DFT results

We ran r2SCAN meta-GGA on intermetallic Ca12PdZn6 [Im-3] and found that its Pd 4d orbital occupancy per atom is 9.7, its DOS-weighted average of E − E_F over occupied Pd 4d states is -2.28 eV, its Zn 3d orbital occupancy per atom is 10 and its DOS-weighted average of E − E_F over occupied Zn 3d states is -7.38 eV.
We ran r2SCAN meta-GGA on the 151Eu Mössbauer spectrum of EuRhTeO6 [P-31c] and found that its Eu Mössbauer isomer shift with respect to EuF3 is -2.1 mm/s.